DFT results

Crystal  Symmetry  System  observed  Theory  Theoretical lowest direct band-gap energy E_dir [eV]
monoclinic LuYO4 (010)  Cm, No. 8  5.4-Å-thick slab  -  HSEsol+SOC  3.505
monoclinic LaO2 (010)  C2/m, No. 12  6.1-Å-thick slab  -  MVS  2.902
orthorhombic ordered In0.5Al0.5N (010)  Pna21, No. 33  10.0-Å-thick slab  In0.5Al0.5N (alloy, wurtzite, P63mc): optical gap 2.56 eV (film, sputtered on sapphire, degenerate n-type 10^20-10^21 cm-3, Burstein-Moss shifted)  HSEsol  2.410
trigonal Ca2PbBr6 (10-10)  P-31m, No. 162  12.6-Å-thick slab  -  DFT-HSE06  4.644
monoclinic Hf2ZrSnS8  C2/m, No. 12  two-dimensional crystal, 2 monolayers  -  BEEF-vdW  1.345
rhombohedral ScGeBiTe4  R3m, No. 160  two-dimensional crystal, 1L  -  rev-vdW-DF2  0.920
trigonal Ge3SeTe2  P3m1, No. 156  -  -  DFT-HSE06  1.041
monoclinic K2SnBr4 (100)  C2/m, No. 12  12.4-Å-thick slab  -  GW (G₀W₀@r2SCAN)  5.353
tetragonal Hg2ZnSTe2 (100)  I-4m2, No. 119  10.9-Å-thick slab  -  DFT-r2SCAN  0.819
monoclinic InGaSe3  C2/m, No. 12  two-dimensional crystal, 2 monolayers  -  HSE03  1.580
monoclinic scandium(III) telluride (010)  P21/m, No. 11  10.1-Å-thick slab  -  DFT-HSE06  1.495
GaAlPSb  Cm  (010) surface, 8.2 Å film  -  DFT-HSE06  1.795
HfTiSi2O8  Immm  -  -  DFT-r2SCAN  1.847
monoclinic lanthanum yttrium sulfide (110)  P21/m, No. 11  10.6-Å-thick slab  -  HISS  2.776
trigonal Ba2SnTe3 (11-20)  P-3m1, No. 164  11.9-Å-thick slab  -  HISS+SOC  1.473
LiI  Fm-3m  (110) surface, 6.3 Å film  bulk LiI (NaCl structure, Fm-3m): band gap 6.1 eV  LDA (VWN)  3.127
CoTeI  C2/m  sheet, 3 layers  -  DFT-HSE06  1.468
Cs3Cl2Br  P-3m1  (10-10) surface, 12.8 Å film  -  HISS  5.091
orthorhombic ordered Cd0.5Zn0.5Te (110)  Pmc21, No. 26  11.5-Å-thick slab  -  DFT-HSE06  2.216
tetragonal Tl2ZnSiTe4  I-42m, No. 121  -  -  DFT (LDA)  0.445
rhombohedral MgTiN2 (11-20)  R-3m, No. 166  10.5-Å-thick slab  -  r2SCAN+D3(BJ)-ATM  0.853
tetragonal SrYSe2F (100)  P4/nmm, No. 129  8.1-Å-thick slab  -  DFT-HSE06  1.618
monoclinic ordered Ga0.4Al0.6P (100)  C2, No. 5  8.6-Å-thick slab  -  DFT-PBEsol  0.863
monoclinic ordered WS1.5Te0.5  C2/m, No. 12  two-dimensional crystal, 1L  -  HSE06+D3(BJ)  2.083